crystal  space group  system  theory  remark  result
Ag3Cu3Pt  Cmcm  -  GGA-PBEsol  doubtful  electronic density of states near the Fermi level (within about 0.4 eV) 0.297 states/eV per atom
Ni5Sn  R32  Zn substituting for Ni (next to 9 Ni and 3 Sn), 1 in 20  HSE  doubtful: the cells may be in different spin or electronic states, so their differences needn't come from the stated change  electronic density of states near the Fermi level (within about 0.4 eV) 0.292 states/eV per atom; spin polarization near the Fermi level -26.42 %; total magnetic moment per cell 11.61 μ_B; largest atomic spin magnetic moment 0.795 μ_B
Ru2CoCu  P-6m2  -  GGA-PBEsol  without LO-TO splitting  top zone-centre optical mode 304 cm-1
Y3Au2Al  P4/mmm  -  r²SCAN  -  cell length a 3.579 Å; cell parameter along the c axis 10.89 Å